1. the reaction MoO2(acac)2(g) + 2 N2H4(g) → Mo(s) + 4 HCN(g) + 6 CO(g) + 9 H2(g), acac: acetylacetonate: ωB97M(2) with measured sublimation enthalpies (remark: the same calculation in ωB97M-V missed its lab check) reaction enthalpy at 298 K 9.91 eV
2. reaction Ir(EtCp)(cod)(g) + 9/4 (CH3)3CNH2(g) → Ir(s) + 87/8 C2H4(g) + 9/4 HCN(g), cod: 1,5-cyclooctadiene: ωB97M(2) with measured sublimation enthalpies (remark: the same calculation in ωB97M-V missed its lab check) reaction enthalpy at 298 K 11.54 eV
3. net deposition reaction W(C6H6)2 (g) + 2 SiH3CH3 (g) -> WSi2 (s) + 7 C2H2 (g) + 5 H2 (g): ωB97M(2) with measured sublimation enthalpies and rev-vdW-DF2's formation energy of the solid (remark: the same calculation in ωB97M-V missed its lab check) reaction enthalpy at 298 K 13.52 eV
4. overall reaction RhF6(g) + (3/2) N2H4(g) = Rh(s) + (3/2) N2(g) + 6 HF(g): ωB97M-V with measured sublimation enthalpies (remark: this method missed its lab check) reaction enthalpy at 298 K -11.68 eV
5. reaction Ta(CH3O)5(g) + Si2Cl6(g) → TaSi2(s) + 5 CO(g) + 9/2 H2(g) + 6 HCl(g): ωB97M(2) with measured sublimation enthalpies and rev-vdW-DF2's formation energy of the solid (remark: the same calculation in ωB97M-V missed its lab check) reaction enthalpy at 298 K 11.76 eV
6. the reaction Ru(EtCp)(dmpd)(g) + 4 H2(g) → Ru(s) + 7 C2H4(g), dmpd: 2,4-dimethylpentadienyl: ωB97M-V with measured sublimation enthalpies (remark: this method missed its lab check) reaction enthalpy at 298 K 2.06 eV
7. the reaction 2 Ru(dmbd)(CO)3(g) + 3 SiH4(g) → Ru2Si3(s) + 6 C2H2(g) + 6 CO(g) + 10 H2(g), dmbd: 2,3-dimethylbutadiene: ωB97M-V with measured sublimation enthalpies and rev-vdW-DF2's formation energy of the solid (remark: this method missed its lab check) reaction enthalpy at 298 K 13.13 eV
8. reaction Ru(EtCp)2(g) + SiH3N(CH3)2(g) → RuSi(s) + 2 cyclo[C(CHCH3)CHCHCHCH](g) + CH3NCH2(g) + 3 H2(g): ωB97M-V with measured sublimation enthalpies and rev-vdW-DF2's formation energy of the solid (remark: this method missed its lab check) reaction enthalpy at 298 K 2.61 eV
9. reaction Ti(N(CH3)2)2Cl2(g) + 11/3 [Al(CH3)2Cl]2(g) + 9/2 H2(g) → Al3Ti(s) + 11/3 Al(CH3)Cl2(g) + 2/3 AlCl3(g) + 2 CH3NCH2(g) + 11 CH4(g): ωB97M(2) with measured sublimation enthalpies and rev-vdW-DF2's formation energy of the solid (remark: the same calculation in ωB97M-V missed its lab check) reaction enthalpy at 298 K 0.95 eV
10. net deposition reaction Ni(PF3)4 (g) + 2 SiH2I2 (g) -> NiSi2 (s) + 4 PF3 (g) + 4 HI (g): ωB97M-V with measured sublimation enthalpies and rev-vdW-DF2's formation energy of the solid (remark: this method missed its lab check) reaction enthalpy at 298 K 2.20 eV
11. reaction Ru(tmm)(CO)3(g) + AlCl3(g) + 1/2 H2(g) → RuAl(s) + 2 C2H2(g) + 3 CO(g) + 3 HCl(g), tmm: trimethylenemethane: ωB97M(2) with measured sublimation enthalpies and rev-vdW-DF2's formation energy of the solid (remark: the same calculation in ωB97M-V missed its lab check) reaction enthalpy at 298 K 7.75 eV
12. the reaction IrF6(g) + 8 Al(CH3)2Cl(g) → IrAl(s) + 4 Al(CH3)Cl2(g) + 3 Al(CH3)F2(g) + 9 CH3(g): ωB97M-V with measured sublimation enthalpies and rev-vdW-DF2's formation energy of the solid (remark: this method missed its lab check) reaction enthalpy at 298 K -1.08 eV
13. reaction MoOCl4(g) + 5 SiH3Cl(g) → MoSi2(s) + 2 SiCl2(g) + SiO(g) + 5 H2(g) + 5 HCl(g): CCSD(T) with measured sublimation enthalpies and rev-vdW-DF2's formation energy of the solid reaction enthalpy at 298 K 2.06 eV
14. reaction 2 Ni(tmeda)Cl2(g) + SiH4(g) → Ni2Si(s) + 2 tmeda(g) + 4 HCl(g), tmeda: tetramethylethylenediamine: ωB97M-V with measured sublimation enthalpies and rev-vdW-DF2's formation energy of the solid (remark: this method missed its lab check) reaction enthalpy at 298 K 0.52 eV
15. the reaction Pt(CH3)3Cp(g) + 5/2 SiH2Cl2(g) → PtSi(s) + CpH(g) + 3/2 SiCl2(g) + 3/2 C2H4(g) + 5/2 H2(g) + 2 HCl(g): ωB97M(2) with measured sublimation enthalpies and rev-vdW-DF2's formation energy of the solid (remark: the same calculation in ωB97M-V missed its lab check) reaction enthalpy at 298 K 2.44 eV
16. reaction TaCl5(g) + 3/2 [AlCl3]2(g) + 7 H2(g) → Al3Ta(s) + 14 HCl(g): ωB97M-V with measured sublimation enthalpies and rev-vdW-DF2's formation energy of the solid (remark: this method missed its lab check) reaction enthalpy at 298 K 13.45 eV
17. reaction Ni(dmap)2(g) + 1/2 Si2H6(g) → NiSi(s) + 2 CH3N(CH3)CH2C(CH3)O(g) + 5/2 H2(g), dmap: 1-dimethylamino-2-propoxide: CCSD(T) with measured sublimation enthalpies and rev-vdW-DF2's formation energy of the solid reaction enthalpy at 298 K 0.08 eV
18. reaction Ti(N(CH3)2)3Cp(g) + 2/3 Si3H8(g) → TiSi2(s) + 3 CH3NCH2(g) + 5/2 C2H4(g) + 5/3 H2(g): ωB97M-V with measured sublimation enthalpies and rev-vdW-DF2's formation energy of the solid (remark: this method missed its lab check) reaction enthalpy at 298 K 2.55 eV
19. reaction 3 Mo(PF3)6(g) + SiH4(g) → Mo3Si(s) + 18 PF3(g) + 2 H2(g): ωB97M-V with measured sublimation enthalpies and rev-vdW-DF2's formation energy of the solid (remark: this method missed its lab check) reaction enthalpy at 298 K 5.27 eV
20. the reaction 3 Ir(CH2CHCH2)3(g) + 10 SiH3Cl(g) → Ir3Si5(s) + 9 CH3CHCH2(g) + 5 SiCl2(g) + 21/2 H2(g): ωB97M(2) with measured sublimation enthalpies and rev-vdW-DF2's formation energy of the solid (remark: the same calculation in ωB97M-V missed its lab check) reaction enthalpy at 298 K -2.19 eV
21. reaction Ni(CH2CHCH2)Cp(g) + AlI3(g) → NiAl(s) + 8/5 CpH(g) + 13/10 I2(g) + 2/5 HI(g): ωB97M-V with measured sublimation enthalpies and rev-vdW-DF2's formation energy of the solid (remark: this method missed its lab check) reaction enthalpy at 298 K 0.83 eV
22. the reaction RhH(PF3)4(g) + SiCl4(g) + 3/2 H2(g) → RhSi(s) + 4 PF3(g) + 4 HCl(g): CCSD(T) with measured sublimation enthalpies and rev-vdW-DF2's formation energy of the solid reaction enthalpy at 298 K 3.15 eV
23. reaction Ti(CH3)Cl3(g) + 5 Al(CH3)2Cl(g) + 7/2 H2(g) → TiAl(s) + 4 Al(CH3)Cl2(g) + 7 CH4(g): ωB97M-V with measured sublimation enthalpies and rev-vdW-DF2's formation energy of the solid (remark: this method missed its lab check) reaction enthalpy at 298 K -5.02 eV
24. reaction 31 NiCp2(g) + 6 Si2Cl6(g) + 49 H2(g) → Ni31Si12(s) + 62 CpH(g) + 36 HCl(g): CCSD(T) with measured sublimation enthalpies and rev-vdW-DF2's formation energy of the solid reaction enthalpy at 298 K -0.39 eV